tetragonal K2SnBr6 (P4/mnc), -1.2% biaxial strain in the (001) plane by PBE => strain energy per atom 0.452 meV/atom, mean in-plane stress (negative in compression) -0.148 GPa